1. OH-covered wurtzite CoO(0001) (5.7 bridging OH/nm²) as a model for the native oxide on Co, HfCl4 adsorbed on a full inhibitor layer of (dimethylamino)trimethylsilane (bound by SiMe3(NMe2) + H* → SiC3H9* + C2H7N; 2.8 per nm²), 1.40 nm² supercell, gas pressure 10 Pa: transition-state theory on optB88-vdW//r2SCAN+rVV10 (remark: not checked against measurements; this method nearly closes the oxide's gap; with estimated vibrations) log10 θ_eq of the intact molecule at 250 °C, neglecting reactions -9.2